Computed values

aqueous conversion of [MoOF2(OH)2]⁻ (distorted trigonal bipyramidal, doublet) to [MoOF2(OH)2(H2O)]⁻ (octahedral, doublet), any H2O consumed or released counted as liquid water by ωB97M-V/SMD//B3LYP-D4 with no outer waters (remark: not checked against measurements) → standard Gibbs energy change (ΔG°, 25 °C) 8.9 kJ/mol
the aqueous conversion of [Sc(H3SiO4)(H2O)5]²⁺ (octahedral, singlet, ligand bound by 1 O, protonated at O ×3) to [Sc(H3SiO4)(H2O)7]²⁺ (dodecahedral, singlet, ligand bound by 1 O, protonated at O ×3), balanced by liquid water; ligand, in any protonation state: silicate by r2SCAN-D4/SMD//B3LYP-D4 with no outer waters (remark: not checked against measurements) → standard Gibbs energy change (ΔG°, 25 °C) 25.4 kJ/mol